First-principles data

Within LAK on r²SCAN geometries, an O atom (bonded to 3 Ga; 2.76 Å from the defect) at interstitial H (charge -1; as H on metal; nearest metals Ga at 1.5 Å, Ga at 2.7 Å, Ga at 2.9 Å, In at 3.2 Å and Ga at 3.3 Å) in amorphous In-Ga oxide (In:Ga = 1:5) (remark: such values missed their lab check; a learned potential made the glass; usually not the lowest form at this charge; includes a lasting rearrangement of the glass) is found to have a ¹⁷O NMR quadrupolar coupling parameter C_Q of 5.67 MHz.
substitution of Ti by Mo at the coherent interface formed by C54 TiSi2(001) and the O-terminated (0001) surface of α-quartz SiO2 (most stable solute position, coverage one atom per 0.59 nm², 1:1 matching of surface cells, rotation 0.1°, SiO2 strain -2.9% and -3.4%, lattice setting a ≤ b ≤ c) was studied in r²SCAN (remark: an idealized interface, with no sites tried inside the SiO2), where its solute-to-nearest-Si distance for the Mo solute equals 2.53 Å, its solute-to-nearest-Ti distance for the Mo solute equals 3.14 Å, its Q_Bader(Mo solute) equals 0.19 e and its Voronoi polyhedral volume of the Mo solute atom equals 14.0 Å^3.
A defect pair of Si substituting for Ga and a P-site vacancy in 3C-GaP (charge +1, spin 1/2, about Cs symmetry, nucleus: P with 1 Si at 2.29 Å and 3 Ga at 2.39 Å, 2.29 Å from the atom with the most spin, mean of 2 alike) was studied in HSE06 (remark: this charge is never the stable one; the isotropic part lacks core polarization), where its ³¹P A-tensor principal component of least magnitude equals 49.4 MHz, its ³¹P A-tensor principal component of second-largest magnitude equals 53.0 MHz and its largest-magnitude principal value of the ³¹P hyperfine tensor equals 99.0 MHz.
Within rev-vdW-DF2, an ordered monolayer of the thiol C6H6S (R-SH → RS* + ½ H2, R = phenyl) on Cu(110) (clean surface) (coverage 3.72 molecules nm⁻², 1 per surface cell) (remark: not checked against measurements; without the metal adatoms that real thiolates bind; a thicker slab binds a little more weakly) is found to have an average reaction energy per adsorbate (uncoated surface and gas as reference, negative = favourable) of -1.83 eV and a reaction energy per unit area relative to the uncoated surface and gas-phase molecules (negative = favorable) of -6.8 eV/nm².
Within PW6B95-D3(BJ)//ωB97X-D3(BJ), the product complex of the gas-phase protolysis Ni(CH2CHCH2)Cp + CH3CH2OH → Ni(CH3CH2O)Cp + CH3CHCH2 (singlet state) (remark: not checked against measurements) is found to have an enthalpy change from the free reactants at 298 K of -0.7 kJ mol⁻¹.
Within HSE06, a defect pair of Al substituting for Zr and Y substituting for Zr in ordered Hf0.5Zr0.5O2 (#7) (polar orthorhombic phase, Hf and Zr in alternate (001) planes, charge -1, spin 1/2, about C1 symmetry, nucleus: O with 1 Al at 1.91 Å, 1 Hf at 2.30 Å and 1 Y at 2.58 Å, with the most spin) (remark: this charge is never the stable one) is found to have a smallest-magnitude principal value of the ¹⁷O hyperfine tensor of 61.9 MHz, an oxygen-17 hyperfine interaction tensor eigenvalue with the middle absolute value of 62.0 MHz, a largest-magnitude principal value of the ¹⁷O hyperfine tensor of -277 MHz and a core contribution to the ¹⁷O Fermi contact term of 96.8 MHz.
Within HSE06, a defect pair of La substituting for Zr and interstitial H in zircon (O4SiZr) (charge +1, spin 1/2, about C1 symmetry, nucleus: La with 8 O at 2.29 to 2.58 Å, part of the defect, 2.58 Å from the atom with the most spin) (remark: this charge is never the stable one; the isotropic part lacks core polarization) is found to have an isotropic HFCC for lanthanum-139 of -7.56 MHz and a ¹³⁹La dipolar hyperfine term A_dip (A∥ = A_iso + 2A_dip) of 20.5 MHz.
Within binary-encounter-Bethe (BEB) theory on G0W0 levels//ωB97X-D3(BJ), gaseous CH2F (name: fluoromethyl radical) (remark: not checked against measurements) is found to have a total electron ionization cross section at 70 eV of 3.72 Å², a total electron ionization cross section at 100 eV of 3.83 Å², a total electron ionization cross section at 200 eV of 3.31 Å², a total electron ionization cross section at 500 eV of 2.08 Å² and a total electron ionization cross section at 1000 eV of 1.30 Å².
An O atom (neighbours Zn at 1.97 Å (which has 4 O), In at 2.14 Å (3 O), In at 2.19 Å (6 O), In at 2.25 Å (5 O); 2.92 Å from the defect) at an O vacancy holding one H (charge 0; as H on metal; the missing O was bonded to 2 In and 2 Zn; nearest metals Zn at 1.8 Å, Zn at 2.0 Å, Ga at 3.3 Å, In at 3.3 Å and In at 3.4 Å) in low-density amorphous InGaZnO4 (5.24 g/cm³) was studied in LAK on r²SCAN geometries (remark: a learned potential made the glass; it may ionize in a larger cell; this form is never the stable one in HSE06), where its local s spin magnetization inside the PAW sphere equals 0.011 electrons and its p-projected spin density integrated over the atomic PAW sphere equals 0.091 electrons.
an intermediate minimum on the potential energy surface for the gas-phase oxidative addition RuH2(PF3)3 + SiH2Cl2 → RuH3(SiHCl2)(PF3)3 (singlet state, old and new bonds both present) was studied in PBE0-D3(BJ)//ωB97X-D3(BJ) (remark: not checked against measurements), where its enthalpy change from the free reactants at 298 K equals -141.9 kJ mol⁻¹.
Within transition-state theory on HSE06-D3(BJ)//r²SCAN+rVV10, the reaction O-ZnMe* + H → O-Zn(CH2)* + H2 (hydrogen abstraction by a radical; following O-H* + ZnMe2 → O-ZnMe* + CH4; the grafted Zn is bonded to one O of the surface) on silanol-terminated SiO2(101) in the α-cristobalite structure, α_OH = 4.9 OH/nm² (single silanols only) (A = 1.63 nm² per surface cell) (remark: not checked against measurements) is found to have a log10 of the reaction rate per free site in s⁻¹ from the gas at 1 Torr and 100 °C of 1.7, a log10 of the reaction rate per free site in s⁻¹ from the gas at 1 Torr and 200 °C of 2.3, a log10 of the reaction rate per free site in s⁻¹ from the gas at 1 Torr and 300 °C of 2.7 and a log10 of the reaction rate per free site in s⁻¹ from the gas at 1 Torr and 400 °C of 3.0.
Within one-shot HSE06 on r²SCAN+rVV10 orbitals and geometries, a freestanding (001)-oriented ZrO2 thin film 6 cation layers thick, cut from the ferroelectric orthorhombic Pca2_1 phase (c as the polar axis, each termination takes up 1 HF per cell of area 27 Å², terminations named for their as-cleaved polarity) (remark: not checked against measurements; the film left that phase as it relaxed, and what it became depends on the search; rough, as the bare film leaves this phase) is found to have an integral adsorption energy per HF, starting from the uncovered film (negative for exothermic uptake) of -2.161 eV.
A substitutional Ti dopant in C (#227) (charge +1, spin 1/2, about C1 symmetry, nucleus: C with 4 C at 1.53 to 1.55 Å, 3.63 Å from the atom with the most spin) was studied in HSE06, where its ¹³C isotropic hyperfine parameter a_iso equals 6.23 MHz, its b(¹³C) (where A∥ = a + 2b) equals 2.50 MHz, its spin density integrated over the atom's Voronoi cell equals 0.016 electrons, its integrated s spin density inside the atomic PAW sphere equals 0.001 electrons and its p-projected spin magnetization within the atom's PAW sphere equals 0.011 electrons.
Within r²SCAN, a defect pair of C substituting for O and Sr substituting for Hf in ferroelectric orthorhombic HfO2 (global-minimum configuration found for each charge state) (remark: not checked against measurements) is found to have an ε(1+/0) − E_v of 2.57 eV, a ∂(ε(+1/0) − E_VBM)/∂P of -8 meV/GPa and a pressure coefficient of the (+1/0) transition level relative to the conduction band, as depth below the CBM of 19 meV/GPa.
A defect pair of a substitutional As dopant and a substitutional C dopant in diamond-cubic Ge (#227) (net magnetization 0 μB (q = +1), 1 μB (q = 0)) was studied in HISS (remark: a lower electronic state was found; the pair isn't bound at some charges; one vibration describes it poorly; such barriers missed their lab check, and real ones can be far lower), where its classical hole trapping barrier from configuration-coordinate potential energy curves, defect charge 0 before capture equals 0.11 eV.
Within HSE06, a defect pair of C substituting for B and a B-site vacancy in h-BN (at the measured lattice, charge 0, spin 1, about Cs symmetry, nucleus: N with 3 B at 1.44 to 1.46 Å, 2.39 Å from the atom with the most spin) (remark: not fully relaxed) is found to have a ¹⁴N Fermi contact hyperfine constant of 6.77 MHz, a dipolar hyperfine coupling T of ¹⁴N (A∥ = A_iso + 2T) of 1.27 MHz, a spin density integrated over the atom's Voronoi cell of 0.039 electrons, an integrated s spin density inside the atomic PAW sphere of 0.005 electrons and a p-projected spin magnetization within the atom's PAW sphere of 0.030 electrons.
Within r²SCAN, ZrN (Fm-3m) (in compression along [110], other stresses relaxed) (remark: past the first instability in r2SCAN) is found to have a transverse strain along [001] at 22% compressive strain of -0.4 %, a transverse strain along [001] at 24% compressive strain of -0.1 %, a transverse strain along [001] at 26% compressive strain of 0.8 %, a transverse strain along [001] at 28% compressive strain of 1.6 %, a transverse strain along [001] at 28.5% compressive strain of 1.9 % and a transverse strain along [001] at 29% compressive strain of 2.1 %.
Within RPBE + harmonic transition-state theory on rescaled r²SCAN geometries and vibrations, interstitial N (N_i) diffusion in Al3Nb (#139) (fast-diffusion direction, which lies in the (001) plane, NH3/H2 atmosphere at 1 bar per gas, dilute-limit model excluding compound formation) (remark: not checked against measurements) is found to have a log₁₀ of the permeability Φ (atoms m⁻¹ s⁻¹) at 100 °C of -13.8, a log₁₀ of the permeability Φ (atoms m⁻¹ s⁻¹) at 400 °C of 3.1 and a log₁₀ of the permeability Φ (atoms m⁻¹ s⁻¹) at 800 °C of 11.2.
the reaction Si3H8* → SiH3SiH2SiH2* + H* on Si-terminated CoSi2(111) precovered with 9.0 Cl per nm² (1.12 nm² cell) was studied in rev-vdW-DF2 (remark: not checked against measurements; the surface itself rearranges; the layer rearranges into a higher form than its reference, and a lower one may exist; may include a further rebuilding of the surface), where its Δ_rE for separately adsorbed species equals 0.44 eV.
Within PBEsol, Al- and Ta-codoped o-HfO2 (Pca2₁), Al at 6.25% and Ta at 6.25% of the cation sublattice (biaxially strained (-2%) (001) film, single Hf28Al2Ta2O64 SQS, coherent polarization reversal through the tetragonal structure) (remark: not checked against measurements) is found to have a ferroelectric switching barrier of 79.3 meV per formula unit, an energy difference between the reversed and initial states at fixed dopant positions of 1.9 meV per formula unit and a P_sp (half the switching charge along c) of 57.0 μC/cm².
Na substituting for Al in ordered Ga0.25Al0.75P (#215) (ordered compound, μ_i set to the pure elements) was studied in r²SCAN with HSE06 band edges (remark: not checked against measurements), where its midgap formation energy equals 3.38 eV and its energetically most favorable charge state, Fermi level halfway between VBM and CBM equals -1 e.
The O atom (of those within 4 Å) whose 1s level changes most at an O vacancy (charge 0) in amorphous In-Ga-Zn oxide (In:Ga:Zn = 2:1:1) was studied in r²SCAN with half a core hole (remark: such values missed their lab check; a learned potential made the glass; some sites may ionize in a larger cell; some sites include a lasting rearrangement of the glass), where its center of gravity of the O K-edge absorption spectrum between 528 and 548 eV (broadened by 1 eV, calibrated against the measured peak of ZnO, lowest of 33 sites) equals 537.92 eV, its spectral centre of mass of the O K-edge absorption (528 to 548 eV, 1 eV smearing, calibrated using the measured peak of ZnO, maximum among 33 sites) equals 539.29 eV, its 1σ(E_centroid) for O K-edge XAS over 33 sites equals 0.31 eV, its site-averaged O K-edge NEXAFS centroid for the 4 atoms with a first coordination shell of 2 In and 1 Ga (528–548 eV window, 1 eV broadening, calibrated to the experimental peak position of ZnO) equals 538.83 eV and its site-averaged O K-edge XANES centroid for O coordinated by 2 In + 1 Ga + 1 Zn (6 sites, range 528–548 eV, broadening 1 eV, aligned to the experimental ZnO peak) equals 538.54 eV.
The band of the rock of CH3 bonded to C (mixed with the rock of CH2 bonded to C and N; the lower in wavenumber of 2 such; 2 modes per cell) at the reacting site after the step N-H* + Hf(NEtMe)4 → N-Hf(NEtMe)3* + HNEtMe on (10-10) surface of AlN with one NH2 group bonded to each outermost aluminum and one hydrogen atom to each outermost nitrogen (in-plane cell area of 0.9 nm²) was studied in r²SCAN+rVV10 (remark: noisy force constants; the product may have lower forms), where its harmonic wavenumber of the lowest mode in the band equals 787 cm^-1 and its upper end of the band's harmonic frequency range equals 802 cm^-1.
In on B's site in TaB2 (P6/mmm) was studied in r²SCAN (remark: not checked against measurements; the ideal crystal is unstable in this method), where its heat of solution of indium (references: bulk In and bulk B) equals 8.16 eV.
Within TASK, gallium substituting for hafnium near the interface of amorphous HfO2 on amorphous InGaZnO4 (distance to interface 2 = 2.0 Å, in a-HfO2, O coordination number 6) (remark: one site in one model; shallow levels aren't counted) is found to have an equilibrium trap charge state with E_F at E_v of a-InGaZnO4 of 1 e and a stable charge state at the CBM of amorphous InGaZnO4 of -1 e.
the bimolecular gas-phase insertion step SiHCl + Ta(CH3)3Cl2 → Ta(SiHCl2)(CH3)3Cl was studied in ωB97X-D3(BJ), where its reacting Ta-Cl bond length in reactant 1 equals 2.33 Å, its Mayer bond index for the Ta-Cl bond that reacts in the first reactant equals 1.11 and its Hirshfeld atomic charge on tantalum in reactant 1 equals 0.68 e.
Within CCSD(T)//ωB97X-D3(BJ), the gas-phase dissociative electron attachment e⁻ + PhPO3H2 → Ph⁻ + PO(OH)2 (parent molecule: phenylphosphonic acid) (remark: not checked against measurements) is found to have a thermochemical reaction threshold ΔE(0 K) of 3.30 eV.
interstitial H in amorphous Ga-Zn-O with an Ga/Zn atomic ratio of 1/2 (sample-averaged) was studied in HISS + transition-state theory with r²SCAN prefactors (remark: a learned potential made the glass; the activation energy is too high, to judge by measurements), where its log10 of the defect diffusion coefficient in cm²/s at 100 °C, with the Fermi level at the CBM and trapping at charge -1 equals -22.6, its log10 of the defect diffusion coefficient in cm²/s at 200 °C, with the Fermi level at the CBM and trapping at charge -1 equals -18.1 and its log10 of the defect diffusion coefficient in cm²/s at 300 °C, with the Fermi level at the CBM and trapping at charge -1 equals -15.2.
Within HSE06 on r²SCAN geometries, a Zn atom (bonded to 4 O at 1.87 to 2.05 Å) in amorphous In-Ga-Zn oxide (In:Ga:Zn = 3:1:1) (defect-free, quenched sample 7) (remark: such values missed their lab check; a learned potential made the glass) is found to have a nuclear quadrupole coupling constant C_Q of ⁶⁷Zn of -28.1 MHz.
A Ga atom (bonded to 5 O; 3.72 Å from the defect) at interstitial H (charge -1; as H on metal; nearest metals Ga at 1.7 Å, Ga at 1.9 Å, Ga at 2.7 Å, Ga at 3.3 Å and Ga at 3.4 Å) in amorphous gallium zinc oxide with an atomic Ga:Zn ratio of 5:1 was studied in r²SCAN (remark: such values missed their lab check; a learned potential made the glass; usually not the lowest form at this charge), where its ⁷¹Ga quadrupole coupling C_Q (eQV_zz/h) equals -10.4 MHz and its η (EFG) equals 0.79.
gaseous P(SiMe3)Cl2⁺ (doublet, cation of: dichloro(trimethylsilyl)phosphine) was studied in ωB97X-D3(BJ), where its Hirshfeld charge of the phosphorus atom equals 0.31 e, its Hirshfeld fragment charge of the Me3Si group equals 0.50 e, its q_Hirshfeld per Cl atom equals 0.10 e, its Hirshfeld spin density on P equals 0.59, its Hirshfeld spin density on the TMS ligand equals 0.14 and its integrated spin density on each Cl atom (Hirshfeld partitioning) equals 0.13.
Within HSE06, phosphorus substituting for silicon with added hydrogen close to the interface between HfO2 and Si(001) (distance from interface 1 3.1 Å, within Si, upper (001) face adjoining HfO2) (remark: one site in one model; its depth differs with its charge; not checked against measurements) is found to have a binding energy E_b referenced to an isolated H atom, positive for a bound state, with the defect charge unchanged at +1 of 0.97 eV, a binding energy E_b referenced to an isolated H atom, positive for a bound state, with the defect charge unchanged at 0 of 2.03 eV, a binding energy relative to an isolated H atom with the Fermi level at the Si valence band maximum (positive = bound) of 3.31 eV, a hydrogen binding energy referenced to the free atom for a Fermi level in the middle of the silicon band gap (positive when bound) of 2.75 eV and a binding energy relative to an isolated H atom with the Fermi level at the Si conduction band minimum (positive = bound) of 2.18 eV.